Simulation summary

Formula  Space group  Case  Method  Remark  Result  expt.
(11-20)-oriented Ga1 In1 Sb2 surface  P3m1, trigonal  film thickness 6.8 Å  GGA-PBE  -  surface energy 0.3 J/m2  -
cubic Laves phase YRh2  -  La at the Y position (LaY), doped with 25% lanthanum  r²SCAN  -  density of states within about 0.4 eV of the Fermi level 0.650 states/eV per atom  -
MnGe  P213  (001) surface, 4.8 Å film  r²SCAN  -  work function 4.6 eV  -
Sb2 Sn1 Te4  -  sheet  vdW-DF  -  ionization potential 5.0 eV  -
As1 Cl1 Mg1 Zn1  P3m1, trigonal  sheet, layer count 1  r2SCAN+D3(BJ)  doubtful: the gap is so narrow that the bands may be crossed or inverted  calculated smallest direct gap 0.131 eV  -
Hg1 S2 Zn1  Cm, monoclinic  neutral S monovacancy (VS) (site 4 of 6), vs. pure elements, 36 atoms/cell  SevenNet-0 (machine-learned potential)  -  formation energy 1.5 eV  -
In2AlAs2Sb  Imm2  neutral As-on-Sb antisite, 30-atom cell  mBJ  -  calculated widest gap near the Fermi level 0.488 eV; calculated gap between filled and empty levels 0.488 eV  -
wurtzite ZnO  P63mc  (10-10) surface, 14.0 Å film  HSE06@PBE  -  calculated smallest direct gap 2.515 eV  bulk ZnO (P63mc): band gap 3.2 eV (300 K)
Ga1 In2 Te3  P-3m1, trigonal  Sn at the Ga position (SnGa), 1-in-4 replacement  GGA-PBE  -  lattice constant a 4.402 Å; mean distance from the doped site to its 6 nearest neighbours 3.135 Å; change in volume per atom 1.837 %  -
Cs1 Fe1 S2  Imm2, orthorhombic  -  r²SCAN  -  calculated widest gap near the Fermi level 1.362 eV; calculated gap between filled and empty levels 1.362 eV  -
khatyrkite (Al2Cu)  -  (101) slab, film thickness 11.3 Å  SevenNet-l3i5 (machine-learned potential)  -  surface energy 1.1 J/m2  -
PbBr2  Cmce  -  rev-vdW-DF2  doubtful: a label or description may not fit the structure that was computed  lattice constant a 4.463 Å; lattice constant b 7.526 Å; lattice constant c 12.93 Å; density 5.614 g/cm³; mean distance to the nearest neighbour 3.050 Å; mean spacing of the layers 6.463 Å  PbBr2 (Pnma): density 6.66 g/cm³
Bi1 K1 Mg1  -  (100) film, film thickness ~7 Å, plane indexed on the ordered lattice, In replacing the outermost K atoms  r²SCAN  -  electron affinity 4.3 eV  -
Ge1 N2 S1 Si1  Cm, monoclinic  -  GGA-PBE  -  calculated band gap 2.9 eV  -
(11-20)-oriented Ag1 Co1 surface  P-6m2, hexagonal  film thickness 5.3 Å  GGA-PBEsol  -  surface energy 1.3 J/m2  -
Si3 Sn1  Fmm2, orthorhombic  -  r²SCAN  -  bulk modulus 72 GPa  -